orthorhombic NiErC₂ (space group Amm2, no. 38) by r2SCAN → DOS at the Fermi level 0.24 per eV per atom
orthorhombic Pb₃B₃O₁₀N (space group Pnma, no. 62) by r2SCAN → formation energy relative to the convex hull 0.0 meV atom⁻¹, E_coh 5.28 eV/atom, theoretical density 5.94 g/cm³, energy of formation including the spin-orbit interaction -1.684 eV/atom
monoclinic TaTi₃Sc₂N₆ (space group C2/m, no. 12) by r2SCAN → elastic tensor component C46 25.9 GPa
Ti3TaSn2C2 (space group P3m1) by r2SCAN → bulk resistivity times mean free path along the axis where the product is largest 33.8 ×10⁻¹⁶ Ω m²
cubic CrW (space group Pm3̄m, no. 221) by r2SCAN → DOS at the Fermi level 0.47 per eV per atom
rhombohedral Ir₇Nd₂ (space group R3̄m, no. 166) by r2SCAN → average QTAIM atomic volume of Nd 17.5 Å^3, average QTAIM atomic volume of Ir 18.1 Å^3
tetragonal AlPt₁₂Sc₃ (space group P4/mmm, no. 123) by r2SCAN → ε″ (interband, 3 eV) 24, ε″ (interband, 5 eV) 8.7
tetragonal ordered BaMg₀.₅Zn₁.₅Pt₂ (space group P4̄m2, no. 115) by r2SCAN → reflectivity for light of wavelength 450 nm 44 %, reflectivity for light of wavelength 550 nm 54 %, reflectivity for light of wavelength 633 nm 59 %, reflectivity for light of wavelength 650 nm 59 %
monoclinic EuBaI₂Br₂ (space group P2/c, no. 13) by r²SCAN+rVV10 shifted to the HSE06 gap → threshold energy for direct absorption of 1 per micrometer 3.79 eV, computed absorption onset relative to the band gap 0.11 eV, threshold energy for direct absorption of 10 per micrometer 6.48 eV, α at 589 nm (direct transitions only) 0.00 per μm, limiting efficiency of a 0.5-micrometre-thick solar cell based on the direct absorption spectrum 0.3 %
ScRu2Sn2 (space group Pmmn) by r2SCAN → CIELAB lightness L* 73, colour parameter a* 6, CIE 1976 b* coordinate 4, C* 7
trigonal NpLiKCl₆ (space group P3̄1c, no. 163) by r²SCAN+rVV10 → formation energy relative to the convex hull 4 meV atom⁻¹, E_coh 3.94 eV/atom, theoretical density 3.18 g/cm³, energy of formation including the spin-orbit interaction -2.230 eV/atom
monoclinic In₂MgBa₂ (space group C2/m, no. 12) by r2SCAN → volume 37 Å^3/atom